Computed values

Q: What does r2SCAN+rVV10 give for a free-standing (111) film of 5 cation layers cut from monoclinic (P21/c) HfO2 (with 6 H2O taken up on each face per 49 Å² cell) (remark: not checked against measurements)?
A: The expansion (+) or contraction (−) of the 1–2 cation layer spacing relative to bulk (numbering starts at the outermost layer, both faces averaged) is 0.1 % and the expansion (+) or contraction (−) of the 2–3 cation layer spacing relative to bulk (numbering starts at the outermost layer, both faces averaged) is 0.3 %.

Task: estimate the transition-state theory on HSE06-D3(BJ)//r2SCAN+rVV10 with a CCSD(T) cluster correction result for the etch step (*O)SiF3 + H2O(g) + H2O(g) → *OH + H2O(g) + SiF3(OH)(g) (H2O breaking the last Si-O back bond, with a second H2O as the proton's relay; once the site has reacted with 2 HF) on OH-terminated amorphous SiO2 (4.1 OH nm⁻²) (surface Si with pre-reaction bonds to F of 1.56, 1.57 and 1.57 Å and to O of 1.60 Å, of which the 1.60 Å one breaks, lateral cell area 1.45 nm²) (remark: r2SCAN+rVV10 missed its lab check on barriers; one patch of a glass that a learned potential made; one site of one small amorphous model; the products lie above the transition state; the surface is metastable, as it has a lower form).
Answer: log10 of the forward rate constant (s⁻¹) at 25 °C, starting from the adsorbed reactant 2.1, log10 of the forward rate constant (s⁻¹) at 250 °C, starting from the adsorbed reactant 7.3 and log10 of the forward rate constant (s⁻¹) at 600 °C, starting from the adsorbed reactant 10.1